{"compound": "monoclinic gallium oxide", "system": "vacancy–vacancy complex (VO–VO)", "method": "r²SCAN", "remark": "v_O–v_O(+4) is lower with its parts further apart", "Eb (V_O^+2 + V_O^+2 ⇌ (V_O-V_O)^+4, isolated defects minus complex) [eV]": -1.10}
{"compound": "monoclinic SrGaMoO5", "space_group": "C2/c, monoclinic", "method": "r2SCAN+U shifted to the HSE06 gap", "absorption coefficient at 589 nm from direct transitions [per μm]": 9.1}